Calculated properties

When Cr on Si's site in beta-Si3N4 (P63/m) (charge 0, spin 1, about Cs symmetry, nucleus: Cr with 4 N at 1.79 to 1.84 Å, part of the defect and with the most spin) is calculated with r²SCAN on HSE06 geometries (remark: transition-metal guests' couplings missed their lab check; the orbital term is left out, and may be large; in a test radical the isotropic part was over 25% off the all-electron value), the chromium-53 anisotropic hyperfine coupling T (A∥ = a_iso + 2T) is 4.66 MHz.
When Cr_Ga in beta-gallium oxide (C2/m, no. 12) (charge +1, spin 1, on the Ga site with 6 O at a mean 2.00 Å, about Cs symmetry, nucleus: Cr with 6 O at 1.85 to 2.02 Å, part of the defect and with the most spin) is calculated with r²SCAN on HSE06 geometries (remark: transition-metal guests' couplings missed their lab check; the orbital term is left out, and may be large; in a test radical the isotropic part was over 25% off the all-electron value), the chromium-53 anisotropic hyperfine coupling T (A∥ = a_iso + 2T) is -8.19 MHz.